DFT results

optB88-vdW gives Ca2Ni3As [R-3m] a density of states within about 0.2 eV of the Fermi level of 0.567 states/eV per atom.

SevenNet-0 (machine-learned potential) gives hexagonal TiWInC [P6_3mc] a shear modulus (Hill average) of 60.35 GPa, a Young's modulus (Hill average) of 159.7 GPa, an elastic constant C11 of 234.2 GPa, an elastic constant C12 of 96.60 GPa, an elastic constant C13 of 112.7 GPa and an elastic constant C33 of 244.4 GPa.

AM05 gives cubic MoPtPdCu [F-43m] a density of states within about 0.2 eV of the Fermi level of 1.104 states/eV per atom and a mean Fermi velocity of 2.249 10⁵ m/s.

DFT (r2SCAN) gives tetragonal TaRhCo2 [P4/mmm] (-3% biaxial strain in the (100) plane) a density of states within about 0.2 eV of the Fermi level of 0.723 states/eV per atom, a mean Fermi velocity of 3.319 10⁵ m/s, an energy relative to the unstrained cell of 33.52 meV/atom and a mean in-plane stress, positive in tension of -14.38 GPa.

DFT (r2SCAN) predicts that wolframite-type GaNbO4 has an energy of formation of -2.61 eV per atom.

DFT-PBEsol predicts that rhombohedral CaMnCl6 [R-3] has a lowest optical phonon at the zone centre (negative if imaginary) of 90.32 cm⁻¹.

hybrid DFT (HSE06) gives tetragonal PdAgGa2 [P4/mmm] (on the lattice of PdCuGa2) a density of states within about 0.2 eV of the Fermi level of 0.172 states/eV per atom and a mean Fermi velocity of 13.97 10⁵ m/s.

DFT (LDA) gives cubic Sr6SnO8 [Fm-3m] an energy of formation of -3.03 eV per atom.

DFT (LDA) predicts that hexagonal UHg2 [P6/mmm] has a density of states within about 0.2 eV of the Fermi level of 1.771 states/eV per atom, a mean Fermi velocity of 1.776 10⁵ m/s, a spin polarisation near the Fermi level of 60.60 % and a largest spin moment on one atom of 2.406 μB.

HSE06+D3(BJ) predicts that COSe [R3m] has a volume of 23.3 Å³ per atom.

PET-OMat-S (machine-learned potential) predicts that TaVGe [Imma] (-2.4% uniaxial strain along [100], other dimensions held) has an energy relative to the unstrained cell of 7.496 meV/atom and a uniaxial stress, positive in tension of -6.582 GPa.

GW (G0W0 from r²SCAN) predicts that Sb2Ga3As5 [Imm2] has a calculated smallest direct gap of 1.818 eV.

PBEsol+SOC predicts that rhombohedral Ni2FeTaO6 [R3] has a net moment of 0.50 μB per atom.

DFT (LDA) predicts that trigonal BaRhO6I [P312] (at 10 GPa) has a mean electron mass of 1.11 electron masses.

DFT-PBEsol predicts that cubic Cu2TiO4 [Fd-3m] has an energy of formation of -1.55 eV per atom.

DFT (r2SCAN) gives rhombohedral ScIn3S6 [R-3] (+1% biaxial strain in the (10-10) plane) a strain normal to the (10-10) plane of -0.936 %.